First-principles data

We ran r²SCAN on tetragonal Zr₂TaW₂C₃ [I4/mmm] and found that its volume is 13.4 Å³/atom.
When triclinic Co₃AuO₆ [P1̄] is calculated with r2SCAN+U, the magnetic moment is 0.00 μB/atom.
We ran LAK on Zn3Al2Si3P8 [I-43m] and found that its density is 3.03 g/cm³ and its energy above competing phases is 60 meV/atom.
When tetragonal NbTc₂ [I4/mmm] is calculated with r²SCAN, the computed band gap is 0.00 eV.
We ran r²SCAN on a (101)-oriented surface of tetragonal CrSi₂ (chromium disilicide) [I4/mmm] (spin-paired calculation) and found that its work function is 5.01 eV. When CrSi2 (C40, P6222) is measured, the work function is 3.9 eV.
We ran PBEsol+DMFT at 600 K with a fixed double counting, paramagnetic on tetragonal CoNi₂Cu₂ [P4/nmm] and found that its paramagnet's gap by DMFT is 0.0 eV, its mass enhancement by DMFT is 2.22, its electronic heat capacity coefficient γ by DMFT, per formula unit is 62.5 mJ/(mol K²), its largest instantaneous local moment along one axis by DMFT is 1.67 μB and its paramagnet's largest lasting local moment along one axis by DMFT is 1.06 μB.
When monoclinic Sb₂SiS₆ [C2/c] is calculated with r2SCAN+rVV10, the volume is 25.1 Å³/atom.
We ran r²SCAN on tetragonal TiMo₂Fe₂Ru₄Zn₂Sb (100) [I4/mmm] and found that its surface energy is 2.10 J/m2.
We ran r²SCAN on NbMoC [Fdd2] and found that its volume is 13.1 Å³/atom.
We ran r2SCAN+U+rVV10 on monoclinic GeW₂O₇ [C2] and found that its computed least direct gap is 1.32 eV.
When FePdAl2 [Pm-3m] (double counting: fixed, bands: pbesol, kelvin: 600) is calculated with PBEsol+DMFT at 600 K with a fixed double counting, paramagnetic, the paramagnet's gap by DMFT is 0.0 eV, the mass enhancement by DMFT is 1.45, the electronic heat capacity coefficient γ by DMFT, per formula unit is 6.9 mJ/(mol K²), the paramagnet's largest lasting local moment along one axis by DMFT is 0.37 μB and the largest instantaneous local moment along one axis by DMFT is 1.66 μB.
When AgMnFeO4 [P2/m] is calculated with r2SCAN+U (remark: the magnetic order is undecided), the magnetic moment is 0.29 μB/atom.
When monoclinic Cs₈CrAs₁₄O₄ [C2] is calculated with HSE, the computed least direct gap is 1.15 eV and the computed band gap with spin-orbit coupling is 1.12 eV.
When ZrMo2O5 [P-1] is calculated with r²SCAN, the formation energy is -2.47 eV/atom.
When tetragonal Co₂NiPt [P4/mmm] (u: 7.3, double counting: fixed, bands: r2scan, kelvin: 600) is calculated with r2SCAN+DMFT at 600 K with U = 7.3 eV and a fixed double counting, paramagnetic, the paramagnet's gap by DMFT is 0.0 eV, the paramagnet's largest lasting local moment along one axis by DMFT is 0.96 μB and the largest instantaneous local moment along one axis by DMFT is 1.66 μB.
When monoclinic Ga₂HfTe₅ [P2₁/m] (spin-paired calculation) is calculated with r2SCAN+rVV10, the density is 6.25 g/cm³, the cohesive energy is 3.74 eV/atom and the states at Fermi level is 0.134 per eV per atom.
When Au3IrOF4 [P-1] is calculated with r²SCAN, the volume is 15.3 Å³/atom.
We ran r²SCAN on tetragonal SrSc₂O₂ [P4/mmm] and found that its largest atomic moment is 0.09 μB, its magnetisation is 0.00 T, its size of the spin polarisation at Fermi level is 2 % and its lead of parallel spins over the best other order is 195 meV per magnetic atom.
When Nb3MoO8 [Cm] is calculated with r2SCAN+U, the largest atomic moment is 1.60 μB, the magnetisation is 0.00 T and the lead of parallel spins over the best other order is -41 meV per magnetic atom.
We ran r2SCAN+rVV10 on SrIr2O5 [P-1] and found that its formation energy is -1.46 eV/atom.
When rhombohedral AgInF₄ [R3̄m] is calculated with DD-RSH-CAM with spin-orbit coupling, the computed excess of the least direct gap over the band gap by DD-RSH-CAM is 0.00 eV.
When triclinic Si₂Te₃ (silicon telluride) [P1] is calculated with rev-vdW-DF2, the volume is 33.4 Å³/atom.
When monoclinic Ag₂HfGeO₅ [P2₁/c] is calculated with r2SCAN+rVV10, the density is 7.71 g/cm³, the energy above competing phases is 51 meV/atom and the cohesive energy is 5.42 eV/atom.
We ran r²SCAN on LaVMn2 [R-3m] and found that its magnetic moment is 0.92 μB/atom.